First-principles data

DyCrO4 (I4122) was studied in r2SCAN+U shifted to the HSE06 gap, where its refractive index extrapolated to infinite wavelength equals 2.16, its high-frequency dielectric constant ε_∞ equals 4.65, its refractive index at 589 nm equals 2.50, its Δn(λ → ∞) equals 0.178, its Δn(589 nm) equals 0.161 and its threshold energy for direct absorption of 1 per micrometer equals 2.32 eV. tetragonal SrLaPt2 (P4/mmm, No. 123) was studied in r2SCAN, where its lanthanum 5d occupation number per atom equals 2.2, its mean energy of the filled lanthanum 5d states measured from the Fermi level equals -3.16 eV, its lanthanum 4f occupation number per atom equals 0.2, its mean energy of the filled lanthanum 4f states measured from the Fermi level equals -2.72 eV, its platinum 5d occupation number per atom equals 9.2 and its mean energy of the filled platinum 5d states measured from the Fermi level equals -2.99 eV. SrPdPtAl2 (P4/nmm) was studied in r2SCAN, where its electric field gradient V_zz at Sr equals 1.88 ×10²¹ V/m², its η_Q(Sr) equals 0.00, its Sr quadrupolar coupling constant C_Q (absolute value) equals 13.9 MHz, its maximum strontium nuclear quadrupole resonance (NQR) frequency equals 2.31 MHz, its electric field gradient V_zz at Pd equals 9.90 ×10²¹ V/m² and its η_Q(Pd) equals 0.00. orthorhombic La2Mg4CuAg (Amm2, No. 38) was studied in r2SCAN, where its interband imaginary permittivity ε″ at 3 eV equals 5.5 and its interband imaginary permittivity ε″ at 5 eV equals 4.8.